Calculated properties

LDA on r²SCAN+rVV10 geometries gives Mg_Al–V_N pair at the 180° (11-20) DW in wurtzite-phase AlN (the armchair inversion boundary, charge +2, defect at (0.333, 0.667, 0) and (-0.333, 0.333, 0) of the non-polar parent's cell, one defect per 107 Å² of wall, wall moving held flat) (remark: not checked against measurements; uncorrected for its images' field, which can attract the wall) an overall energy barrier for the domain wall to pass the defect, easier direction of 2.282 eV and an overall migration barrier of the domain wall past the defect in the harder direction of 2.475 eV.
r²SCAN on r²SCAN+rVV10 geometries predicts that gadolinium substituted for hafnium at the head-to-tail 90° domain wall on the (011) plane of Hf0.5Zr0.5O2 (space group Pca2_1) (a twin that exchanges b and c, by the operation (a,c,b), cations ordered in planes that alternate along a, charge -1, defect at (0, 0, 0) of the non-polar parent's cell, one defect per 75 Å² of wall, wall moving with oxygen staying in its cation tetrahedron) (remark: not checked against measurements; the periodic cell distorts the wall's potential step; the wall slides freely from some places; uncorrected for its images' field, which can attract the wall) has an overall energy barrier for the domain wall to pass the defect, easier direction of 0.247 eV and an overall migration barrier of the domain wall past the defect in the harder direction of 0.316 eV.
r²SCAN on r²SCAN+rVV10 geometries gives substitutional Mg_Hf defect at the (100) 180° domain wall of Pca2_1 Hf0.5Zr0.5O2 (with the tetragonal pattern reversed and the polar layers in register, cations ordered in planes that alternate along c, charge -2, defect at (0, 0, 0) of the non-polar parent's cell, one defect per 51 Å² of wall, wall moving with oxygen crossing the cation plane) (remark: not checked against measurements; the wall slides freely from some places; uncorrected for its images' field, which can attract the wall) an overall energy barrier for the domain wall to pass the defect, easier direction of 0.373 eV and an overall migration barrier of the domain wall past the defect in the harder direction of 0.480 eV.
PBEsol on r²SCAN+rVV10 geometries gives Mn in place of Ti paired with a vacancy of O at the head-to-tail 90° domain wall on (101) in tetragonal PbTiO3 (charge 0, defect at (0.5, 0.5, 0.5) and (0.5, 0.5, 0) of the non-polar parent's cell, one defect per 89 Å² of wall) (remark: not checked against measurements; a lower bound) an overall energy barrier for the domain wall to pass the defect, easier direction of 0.345 eV, an overall migration barrier of the domain wall past the defect in the harder direction of 0.362 eV and a total barrier to moving the same area of domain wall with no defect present of 0.047 eV.
r²SCAN on r²SCAN+rVV10 geometries predicts that substitutional Si_Hf defect at the (010) 180° domain wall of Pca2_1 HfO2 (with the tetragonal pattern kept and the polar layers in register, at +1% biaxial strain across the polar axis, charge 0, defect at (0, 0, 0) of the non-polar parent's cell, one defect per 53 Å² of wall, wall moving with oxygen staying in its cation tetrahedron) (remark: not checked against measurements; the wall slides freely from some places) has an overall energy barrier for the domain wall to pass the defect, easier direction of 1.210 eV and an overall migration barrier of the domain wall past the defect in the harder direction of 1.211 eV.
LDA on r²SCAN+rVV10 geometries gives substitutional Al_Zr defect at the (100) 180° domain wall of Pca2_1 ZrO2 (with the tetragonal pattern kept and the polar layers in register, charge -1, defect at (0, 0, 0) of the non-polar parent's cell, one defect per 51 Å² of wall, wall moving with oxygen staying in its cation tetrahedron) (remark: not checked against measurements; the fixed cell favours places midway through a step; depends on the cell's width; uncorrected for its images' field, which can attract the wall) an overall energy barrier for the domain wall to pass the defect, easier direction of 0.391 eV and an overall migration barrier of the domain wall past the defect in the harder direction of 0.398 eV.
r²SCAN+rVV10 predicts that a proton bound to O at the head-to-tail 90° domain wall on (011) in polar orthorhombic (Pca21) Hf0.5Zr0.5O2 (a twin that exchanges b and c, by the operation (a,c,b), cations ordered in planes that alternate along a, charge +1, defect at (0.25, 0.75, 0.75) of the non-polar parent's cell, 3-fold O site, one defect per 75 Å² of wall, wall moving with oxygen staying in its cation tetrahedron) (remark: not checked against measurements; the periodic cell distorts the wall's potential step; the wall slides freely from some places; uncorrected for its images' field, which can attract the wall) has an overall energy barrier for the domain wall to pass the defect, easier direction of 0.434 eV and an overall migration barrier of the domain wall past the defect in the harder direction of 0.652 eV.